First-principles data

When La2SnSb4 (P-4m2) is calculated with r2SCAN+rVV10, the net magnetic moment is 0.00 μB/atom. We ran PBE on Cr₂B₃ (Cmcm, orthorhombic) and found that its net magnetic moment is 0.00 μB/atom.